Simulation summary

r2SCAN+SOC run on Hf2Ti2IrCu in P4/mmm, #123, -3.6% biaxial strain parallel to (001), zero out-of-plane strain finished: N(E) within ~0.2 eV of EF = 0.413 states/eV per atom, E_strain = 52.93 meV/atom, average in-plane stress (tensile positive) = -15.14 GPa
vdW-DF2 run on RuIr8 in I4/mmm, #139 finished: N(E) within ~0.2 eV of EF = 0.862 states/eV per atom
r2SCAN run on Hf2Mn2Zn in Immm, #71 finished: N(E) within ~0.2 eV of EF = 1.059 states/eV per atom
r2SCAN run on Fe5IrSi2 in P-4m2, #115 finished: N(E) within ~0.2 eV of EF = 0.594 states/eV per atom, spin polarisation in the vicinity of the Fermi level = -25.56 %, largest on-site spin moment = 2.798 μ_B
r2SCAN+SOC run on Re3Si in Pm-3n, #223 finished: N(E) within ~0.2 eV of EF = 0.856 states/eV per atom
r2SCAN run on MgAgAs-type ErNiSb, +2% biaxial strain parallel to (110), zero out-of-plane strain finished: N(E) within ~0.2 eV of EF = 2.097 states/eV per atom, Fermi velocity averaged over the Fermi surface = 0.179 10⁵ m/s, spin polarisation in the vicinity of the Fermi level = -98.87 %, largest on-site spin moment = 2.936 μ_B, E_strain = 11.72 meV/atom, average in-plane stress (tensile positive) = 4.201 GPa
OFR2 run on SrMgZn2Ga2 in P-3m1, #164, with the lattice vectors of SrMgAg2Ga2 finished: N(E) within ~0.2 eV of EF = 0.424 states/eV per atom
r2SCAN run on Ru4Ni5 in I4/mmm, #139, with the lattice vectors of Fe4Ni5 finished: N(E) within ~0.2 eV of EF = 1.349 states/eV per atom, polycrystalline shear modulus in the Voigt-Reuss-Hill approximation = 153.8 GPa, VRH Young's modulus = 404.1 GPa, elastic constant C11 = 551.4 GPa, elastic constant C12 = 198.6 GPa, elastic constant C13 = 306.9 GPa
r2SCAN+D3(BJ) run on Ge3S2Se2Te2 in P3m1, #156 finished: N(E) within ~0.2 eV of EF = 0.498 states/eV per atom
PBEsol run on Au7Pt in I4/mmm, #139 finished: N(E) within ~0.2 eV of EF = 0.316 states/eV per atom, polycrystalline shear modulus in the Voigt-Reuss-Hill approximation = 30.55 GPa, VRH Young's modulus = 86.94 GPa, elastic constant C11 = 212.8 GPa, elastic constant C12 = 168.3 GPa, elastic constant C13 = 178.8 GPa
r2SCAN+rVV10 run on SnGeTe3 in P-31m, -2% biaxial strain in the (0001) plane finished: N(E) within ~0.2 eV of EF = 0.329 states/eV per atom, E_strain = 6.476 meV/atom, average in-plane stress (tensile positive) = -1.592 GPa
r2SCAN run on Ba2AgTl4Al3 in P-4m2, #115 finished: N(E) within ~0.2 eV of EF = 0.399 states/eV per atom
HSE06 run on ZnY2Pd3 in P4/mmm, -1% biaxial strain in the (001) plane (remark: doubtful: the k-mesh, or the interpolation on it, may be too coarse) finished: N(E) within ~0.2 eV of EF = 0.472 states/eV per atom, E_strain = 1.796 meV/atom, average in-plane stress (tensile positive) = -1.260 GPa
AM05+SOC run on 1T-VSe2 finished: N(E) within ~0.2 eV of EF = 0.589 states/eV per atom, largest on-site spin moment = 0.718 μ_B, max. abs. orbital moment on a single atom = 0.008 μ_B
PBEsol run on Ta3W2CN4 in P3m1, #156 finished: N(E) within ~0.2 eV of EF = 0.232 states/eV per atom, polycrystalline shear modulus in the Voigt-Reuss-Hill approximation = 238.1 GPa, VRH Young's modulus = 589.8 GPa, elastic constant C11 = 677.9 GPa, elastic constant C12 = 202.2 GPa, elastic constant C13 = 203.3 GPa
r2SCAN run on Ba2RhAu in R3m finished: N(E) within ~0.2 eV of EF = 0.781 states/eV per atom
r2SCAN run on UPdSb2 in P4/nmm, #129 (remark: not the ground state) finished: N(E) within ~0.2 eV of EF = 1.087 states/eV per atom, spin polarisation in the vicinity of the Fermi level = 26.04 %, largest on-site spin moment = 2.442 μ_B
r2SCAN+SOC run on Hf6ScGaN in P3m1, #156 finished: N(E) within ~0.2 eV of EF = 0.820 states/eV per atom
LDA run on BaVSe3 in Pm-3m, #221 finished: N(E) within ~0.2 eV of EF = 0.951 states/eV per atom, spin polarisation in the vicinity of the Fermi level = 34.33 %, largest on-site spin moment = 0.507 μ_B
PBEsol run on ordered CoIr2Ga0.5Al0.5 in P4/mmm, #123 finished: N(E) within ~0.2 eV of EF = 1.134 states/eV per atom, spin polarisation in the vicinity of the Fermi level = -59.09 %, largest on-site spin moment = 1.891 μ_B, orbital magnetic moment μL of the most magnetic species = 0.079 μ_B, polycrystalline shear modulus in the Voigt-Reuss-Hill approximation = 81.84 GPa, VRH Young's modulus = 222.4 GPa
HSE06 run on Fe3Co4Ni3 in P3m1, #156 finished: N(E) within ~0.2 eV of EF = 0.478 states/eV per atom, spin polarisation in the vicinity of the Fermi level = -55.87 %, largest on-site spin moment = 3.059 μ_B
rev-vdW-DF2 run on Zr2CdN in Cmcm, #63, with the lattice vectors of Zr2ZnN finished: N(E) within ~0.2 eV of EF = 0.487 states/eV per atom
LDA run on AlAg5Zn2 in I4/mmm, on the lattice of MgAg5Zn2 (remark: doubtful: the k-mesh, or the interpolation on it, may be too coarse) finished: N(E) within ~0.2 eV of EF = 0.233 states/eV per atom
HSE06 run on Pt2Ni3Al5 in C2/m, #12 finished: N(E) within ~0.2 eV of EF = 0.282 states/eV per atom
M06-SX run on As4Te3 in R-3m, #166 finished: N(E) within ~0.2 eV of EF = 0.057 states/eV per atom
HSE06 run on Nb5Mo in P-3m1, #164 finished: N(E) within ~0.2 eV of EF = 0.958 states/eV per atom
r2SCAN run on Ru5NiCu4 in P3m1, #156 finished: N(E) within ~0.2 eV of EF = 0.784 states/eV per atom, spin polarisation in the vicinity of the Fermi level = -9.74 %
r2SCAN+rVV10 run on Hf6CoTe2 in P-62m, #189 finished: N(E) within ~0.2 eV of EF = 0.498 states/eV per atom
mTASK run on Bi2RuNiO6 in P4/mmm, #123 finished: N(E) within ~0.2 eV of EF = 0.246 states/eV per atom, spin polarisation in the vicinity of the Fermi level = -62.69 %, largest on-site spin moment = 1.659 μ_B
PBEsol run on Si2Te5 in C2/m, #12 (remark: doubtful: it relaxed to a cell whose proportions differ from the given one's by over 8%) finished: N(E) within ~0.2 eV of EF = 0.247 states/eV per atom
PBEsol run on Sc2Zn5Pb in Amm2, #38 (remark: doubtful: the average over energy may be far from the value at the Fermi level itself, and can even change the other way) finished: N(E) within ~0.2 eV of EF = 0.432 states/eV per atom
r2SCAN+rVV10 run on MoSe2 in R-3m finished: N(E) within ~0.2 eV of EF = 0.363 states/eV per atom